DFT results

α-cristobalite SiO2(101) with 4.9 NH2 per nm², band of the wag of NH2 bonded to Hf and Si (mixed with the rock of NH2 bonded to Si; Si-N stretch of NH2 bonded to Si; the lower in wavenumber of 2 such; one mode per cell) at the reacting site after the step N-H* + HfCl4 → N-HfCl3* + HCl, 1.6 nm² cell / PBEsol (remark: such values missed their lab check in r2SCAN+rVV10; one of several forms of this termination; the product may have lower forms) / harmonic wavenumber 870 cm-1
Na-B co-doped wurtzite ZnO with 16.7% Na and 16.7% B on the cation sites, stress-free, one quasi-random Zn32Na8B8O48 cell / PBEsol (remark: the same calculation in r2SCAN+rVV10 missed its lab check) / optical permittivity perpendicular to c 4.07 / optical permittivity along c 4.17
reactant complex of the gas-phase protolysis Al(CH3CH(CH3)O)(CH3)2 + CH3SH → Al(CH3S)(CH3)2 + CH3CH(CH3)OH, singlet / ωB97M-V//ωB97X-D3(BJ) (remark: not checked against measurements) / enthalpy at 298 K relative to the separated reactants -56.0 kJ/mol
gas-phase reaction Mo(cyclo[CH2CHCHCHCHCHCH])(CO)2 + Si(NH2)(OSiH3)3 → MoH(NHSi(OSiH3)3)(cyclo[CH2CHCHCHCHCHCH])(CO)2, second reactant: a molecular model of an amino group on oxide; surface modeled: silicon oxynitride / PBE0-D3(BJ)//ωB97X-D3(BJ) (remark: not checked against measurements) / activation enthalpy at 298 K (from separated reactants, singlet path) -1.4 kJ/mol
surface reaction SiH₂Cl₂_ad → SiHCl₂_ad + H_ad on Si-terminated WSi₂(112) (tetragonal phase) in the presence of 12.9 coadsorbed O per nm², 1.24 nm² cell / RPBE//rev-vdW-DF2 (remark: not checked against measurements; the surface itself rearranges; may include a further rebuilding of the surface) / reaction energy (each species adsorbed separately) -0.04 eV
amorphous In-Ga-O with In:Ga = 1:2, Ga atom (neighbours O at 1.85, 1.85 and 1.89 Å; H at 1.55 Å; nearest metal Ga at 3.00 Å; 1.55 Å from the defect) at interstitial H (charge -1; as H on metal; nearest metals Ga at 1.5 Å, In at 2.7 Å, Ga at 2.8 Å, Ga at 3.5 Å and Ga at 3.6 Å) / r²SCAN (remark: such values missed their lab check; a learned potential made the glass; usually not the lowest form at this charge; includes a lasting rearrangement of the glass; the sign means little, as η is near 1) / quadrupole coupling C_Q of ⁷¹Ga -24.1 MHz / field-gradient asymmetry η 0.97
4H-SiC in P63mc, Cl on C's site next to Ga on Si's site, in its lowest form at each charge / HSE06 (remark: not checked against measurements) / change in formation energy at a hydrostatic volume change of -1.5% (charge +1, Fermi level at the valence band top) 322 meV / change in formation energy at a hydrostatic volume change of +1.5% (charge +1, Fermi level at the valence band top) -317 meV / change in formation energy at -2% biaxial strain in the (001) plane (charge +1, Fermi level at the valence band top) 939 meV / change in formation energy at +2% biaxial strain in the (001) plane (charge +1, Fermi level at the valence band top) -784 meV / change in formation energy at -1% strain under uniaxial stress along [100] in the most favourable orientation (charge +1, Fermi level at the valence band top) 220 meV / change in formation energy at +1% strain under uniaxial stress along [100] in the most favourable orientation (charge +1, Fermi level at the valence band top) -149 meV
wurtzite InN in P63mc, interstitial Li, with chemical potentials relative to the elements of -0.84 eV for Li / r2SCAN with HSE06 band edges (remark: an unsure finite-size correction; a lower state may be missing; not checked against measurements) / formation energy with Fermi level at valence band top (charge +1) -0.83 eV / formation energy with Fermi level in mid gap -0.49 eV
TiN(111), with a full layer of O in the places of the next N, and H on one O in three, band of the antisymmetric Ti-O stretch of O bonded to Si and three Ti (2 modes per cell) at the reacting site after the step O-H* + SiMe3(NMe2) → O-SiMe3* + HNMe2, 0.9 nm² cell / r2SCAN+rVV10 (remark: such values missed their lab check in r2SCAN+rVV10; an idealized termination; the product may have lower forms; less sure, as it couples to atoms that were held) / harmonic wavenumber (intensity-weighted mean) 395 cm-1 / harmonic wavenumber with D in place of H 381 cm-1
antipolar Pbca-HfO₂ with 6.25% of the host cations replaced by scandium and 1.56% of the oxygen sites left vacant to compensate, clamped to the polar phase's (001) plane at 0% biaxial strain, in its own lowest orientation, one quasi-random Hf30Sc2O63 cell / r2SCAN+rVV10 / mean Bader charge of Sc 2.12 e / mean Bader charge of Hf 2.73 e / mean Bader charge of O -1.37 e
HCOOH* → HCOO* + H* on Rh(111) already carrying 3.0 × 10¹⁴ PF₃/cm², 1.01 nm² cell / rev-vdW-DF2 (remark: this method missed its lab check on clean surfaces' barriers; the clean surface's value is doubtful) / energy of the transition state less that on the clean surface, both relative to the gas -0.03 eV
amorphous In-Zn-O with In:Zn = 5:1, O atom (bonded to 4 In; 3.11 Å from the defect) at interstitial H (charge +1; as a hydroxyl; nearest metals In at 2.6 Å, In at 2.7 Å, In at 2.8 Å, In at 2.9 Å and In at 3.1 Å) / r²SCAN (remark: not checked against measurements; a learned potential made the glass; without the cell's charged background, about 0.2 eV higher per unit of positive charge; with the core hole its sign may differ) / initial-state O 1s binding-energy shift (relative to its element's mean in the defect-free film) 0.12 eV / initial-state O 1s binding-energy shift (relative to the same atom without the defect) 0.04 eV
(100)-oriented Si₀.₅Ge₀.₅ in the 2×1 dimer reconstruction with one chemisorbed Cl at every dimer atom, surface Cl atom (bonded to Al of the adsorbate; 2.4 Å above the adsorbate-free surface's top heavy atom) beside reacted AlMe2(OiPr) (split into C4H10AlClO (with Cl from the slab, with no bond to the surface) and CH3 (on Ge)), coverage 0.82 per nm² / r2SCAN ΔSCF on r2SCAN+rVV10 geometries (remark: its lab check passed, but had no case like this; one random arrangement of the alloy; other products may be lower) / core-level Cl 2p3/2 binding energy (from the vacuum level of the adsorbate-free surface, calibrated to one measured line) 204.45 eV
interstitial H in non-crystalline In-W oxide of metal ratio In:W = 5:1, 165-atom sample no. 4, Fermi level at the conduction band minimum, against ½H2 / DD-PBE0 (remark: a learned potential made the glass; not checked against measurements) / formation energy at the most stable site (charge +1) -0.67 eV / formation energy at the most stable site (charge -1, counting only the hydride at -1) 0.15 eV
MeOH adsorbed on Si(100)-(2×1), with one Br on each dimer atom, coverage 0.85 per nm², intact / r2SCAN+rVV10 / shortest nonbonded distance from adsorbate H to surface Br 2.86 Å / largest change in C-H bond length on adsorption 0.008 Å / largest change in O-H bond length on adsorption 0.003 Å / largest change in C-O bond length on adsorption 0.000 Å
wurtzite AlN in P63mc, B on Al's site next to Mg on Al's site, charge -1 / r²SCAN / Bader charge of N (one atom 1.0 Å from the defect's centre) -2.32 e / Bader charge of N (mean over 2 atoms 2.3 Å from the defect's centre) -2.31 e / Bader charge of N (mean over 2 atoms 2.6 Å from the defect's centre) -2.38 e / Bader charge of Al (mean over 3 atoms 2.6 Å from the defect's centre) 2.39 e / Bader charge of N (one atom 3.1 Å from the defect's centre) -2.32 e / Bader charge of Al (one atom 3.4 Å from the defect's centre) 2.39 e